First-principles data

Within r2SCAN+D3(BJ), a two-dimensional crystal of Sn₂Se₃Te (Pmn2₁) (1L) is found to have a mean nearest-neighbour (NN) spacing of 2.745 Å, an out-of-plane distance between the outermost atoms of 3.373 Å, an a-axis length of 3.904 Å and a unit-cell edge length b of 6.727 Å.
Within GGA-PBEsol, a (010)-oriented film of Pd₅Fe (≈11 Å thick, Pd → Cu substitution at the outermost Pd sites) is found to have a mean nearest-neighbour (NN) spacing of 2.553 Å, an out-of-plane distance between the outermost atoms of 9.037 Å and a minimum distance d_min from a substitution site to any atom in the rest of the slab of 2.496 Å.
Within GGA-PBEsol, a (100)-oriented film of PdLa₃ (≈7 Å thick, La → Sm substitution at the outermost La sites) is found to have a mean nearest-neighbour (NN) spacing of 2.883 Å, an out-of-plane distance between the outermost atoms of 6.723 Å and a minimum distance d_min from a substitution site to any atom in the rest of the slab of 2.873 Å.
Within r²SCAN, the CuY₃ (110) surface (P4/mmm) (t_film = 9.8 Å) is found to have a mean nearest-neighbour (NN) spacing of 2.954 Å, an extent of the slab's atomic coordinates along the surface normal of 7.290 Å and a minimum distance between any two atoms of 2.814 Å.
The (010) surface of PtSbSe (Pmn21) (5.2 Å film) was studied in r²SCAN, where its mean nearest-neighbour (NN) spacing equals 2.439 Å, its extent of the slab's atomic coordinates along the surface normal equals 4.447 Å and its minimum distance between any two atoms equals 2.377 Å.
Within HSE06, the CdCu₂GeS₃Te (010) surface (Cm) (t_film = 7.9 Å) is found to have a mean nearest-neighbour (NN) spacing of 2.296 Å, an extent of the slab's atomic coordinates along the surface normal of 7.820 Å and a minimum distance between any two atoms of 2.154 Å.
A (110)-oriented film of TlSr (≈8 Å thick, Sr → Mg substitution at the outermost Sr sites) was studied in GGA-PBEsol, where its mean nearest-neighbour (NN) spacing equals 3.230 Å, its out-of-plane distance between the outermost atoms equals 5.443 Å and its minimum distance d_min from a substitution site to any atom in the rest of the slab equals 3.076 Å.
The (010) surface of W2Si3Ge (Amm2) (4.6 Å film) was studied in r²SCAN, where its mean nearest-neighbour (NN) spacing equals 2.536 Å, its extent of the slab's atomic coordinates along the surface normal equals 3.078 Å and its minimum distance between any two atoms equals 2.482 Å.
the Cu₅Co₂ (100) surface (C2/m) (t_film = 12.3 Å) was studied in GGA-PBEsol, where its mean nearest-neighbour (NN) spacing equals 2.422 Å, its extent of the slab's atomic coordinates along the surface normal equals 11.58 Å and its minimum distance between any two atoms equals 2.311 Å.
Within r²SCAN, the GaAg₂BaGe (100) surface (P4/nmm) (t_film = 6.8 Å) is found to have a mean nearest-neighbour (NN) spacing of 2.757 Å, an extent of the slab's atomic coordinates along the surface normal of 4.846 Å and a minimum distance between any two atoms of 2.531 Å.
the η-Sn₄Au (001) surface (Ccce) (t_film = 9.8 Å) was studied in r²SCAN, where its mean nearest-neighbour (NN) spacing equals 2.787 Å, its extent of the slab's atomic coordinates along the surface normal equals 8.816 Å and its minimum distance between any two atoms equals 2.744 Å.
Within GGA-PBEsol, the Ni₂PdCo (11-20) surface (P-6m2) (t_film = 7.7 Å) is found to have a mean nearest-neighbour (NN) spacing of 2.400 Å, an extent of the slab's atomic coordinates along the surface normal of 6.865 Å and a minimum distance between any two atoms of 2.321 Å.
Within r²SCAN, the Rh₂CaSi₂ (100) surface (I4/mmm) (t_film = 8.1 Å) is found to have a mean nearest-neighbour (NN) spacing of 2.494 Å, an extent of the slab's atomic coordinates along the surface normal of 6.218 Å and a minimum distance between any two atoms of 2.332 Å.
The (110) surface of TiNb2Sn (F-43m) (7.0 Å film) was studied in r²SCAN, where its mean nearest-neighbour (NN) spacing equals 2.816 Å, its extent of the slab's atomic coordinates along the surface normal equals 4.863 Å and its minimum distance between any two atoms equals 2.772 Å.
the perovskite RuYO₃ (001) surface (t_film = 10.2 Å) was studied in r²SCAN, where its mean nearest-neighbour (NN) spacing equals 2.059 Å, its extent of the slab's atomic coordinates along the surface normal equals 9.253 Å and its minimum distance between any two atoms equals 1.938 Å.
Within r²SCAN, the CoZr₂Ge₂ (010) surface (C2/m) (t_film = 7.9 Å) is found to have a mean nearest-neighbour (NN) spacing of 2.466 Å, an extent of the slab's atomic coordinates along the surface normal of 6.673 Å and a minimum distance between any two atoms of 2.241 Å.
The (100) surface of CsNaTe (P4/nmm) (5.2 Å film) was studied in HSE06, where its mean nearest-neighbour (NN) spacing equals 3.215 Å, its extent of the slab's atomic coordinates along the surface normal equals 3.520 Å and its minimum distance between any two atoms equals 3.017 Å.
The (100) surface of Al2MoO6 (P42/mnm) (6.7 Å film) was studied in HSE06, where its mean nearest-neighbour (NN) spacing equals 1.813 Å, its extent of the slab's atomic coordinates along the surface normal equals 6.411 Å and its minimum distance between any two atoms equals 1.739 Å.
A sheet of Mn2GeBr6 (C2/m) (2 layers) was studied in r2SCAN+rVV10, where its mean nearest-neighbour (NN) spacing equals 2.698 Å, its out-of-plane distance between the outermost atoms equals 9.473 Å and its mean interlayer d-spacing equals 6.294 Å.
Within GGA-PBEsol, a (010)-oriented film of NiSrF₄ (thickness ≈ 7 Å, indices referred to the ordered cell, Cl substituted for the outermost F) is found to have a mean nearest-neighbour (NN) spacing of 2.091 Å, an out-of-plane distance between the outermost atoms of 6.701 Å and a minimum distance d_min from a substitution site to any atom in the rest of the slab of 2.255 Å.
Within r²SCAN, the B2 IrSc (110) surface (t_film = 13.5 Å) is found to have a mean nearest-neighbour (NN) spacing of 2.737 Å, an extent of the slab's atomic coordinates along the surface normal of 11.47 Å and a minimum distance between any two atoms of 2.654 Å.
Within GGA-PBEsol, a (001)-oriented film of InAuLa (thickness ≈ 12 Å, indices referred to the ordered cell, Ca substituted for the outermost La) is found to have a mean nearest-neighbour (NN) spacing of 2.887 Å, an out-of-plane distance between the outermost atoms of 11.02 Å and a minimum distance d_min from a substitution site to any atom in the rest of the slab of 3.037 Å.
Within GGA-PBEsol, a (10-10)-oriented film of NiCoGe (thickness ≈ 11 Å, indices referred to the ordered cell, Ir substituted for the outermost Co) is found to have a mean nearest-neighbour (NN) spacing of 2.383 Å, an out-of-plane distance between the outermost atoms of 9.989 Å and a minimum distance d_min from a substitution site to any atom in the rest of the slab of 2.445 Å.
The (010) surface of MgY2HfO6 (P21/c) (11.3 Å film) was studied in HSE06, where its mean nearest-neighbour (NN) spacing equals 2.070 Å, its extent of the slab's atomic coordinates along the surface normal equals 10.16 Å and its minimum distance between any two atoms equals 1.934 Å.